1. Sn2Te2Se (space group R-3m): optB86b-vdW total magnetic moment per atom 0.00 μ_B/atom
2. Y3IrO (space group Cmcm): r2SCAN meta-GGA total magnetic moment per atom 0.00 μ_B/atom
3. VGa2O4 (space group P4122): r2SCAN+U total magnetic moment per atom 0.00 μ_B/atom
4. CuPbO2 (space group Imma): r2SCAN meta-GGA total magnetic moment per atom 0.00 μ_B/atom
5. BiCuSr (space group P63/mmc): DFT (PBEsol) total magnetic moment per atom 0.00 μ_B/atom
6. stishovite (SiO2) (space group P42/mnm): r2SCAN meta-GGA total magnetic moment per atom 0.00 μ_B/atom
7. Tl7AlSb8 (space group F-43m): r2SCAN+rVV10 total magnetic moment per atom 0.00 μ_B/atom
8. AgRhMg2 (space group P4/mmm): r2SCAN meta-GGA total magnetic moment per atom 0.00 μ_B/atom
9. Dy4AsTe3 (space group Cmmm): r2SCAN+rVV10 (remark: 4f moments left out) total magnetic moment per atom 0.00 μ_B/atom
10. InBF4 (space group Pnma): r2SCAN+rVV10 total magnetic moment per atom 0.00 μ_B/atom
11. Y2CH2 (space group P-3m1): r2SCAN+rVV10 total magnetic moment per atom 0.00 μ_B/atom
12. MgHo2Ge2 (space group P4/mbm): r2SCAN meta-GGA (remark: 4f moments left out) total magnetic moment per atom 0.00 μ_B/atom
13. Zr2Fe2Ca3SiO12 (space group I41/acd): r2SCAN+U total magnetic moment per atom 0.00 μ_B/atom
14. Mo15Y16O48Se (space group P-1): r2SCAN+U total magnetic moment per atom 0.03 μ_B/atom
15. MnCd31O16Te16 (space group C2): r2SCAN meta-GGA (remark: the magnetic order is undecided) total magnetic moment per atom 0.08 μ_B/atom
16. AgInSeS (space group I212121): r2SCAN meta-GGA total magnetic moment per atom 0.00 μ_B/atom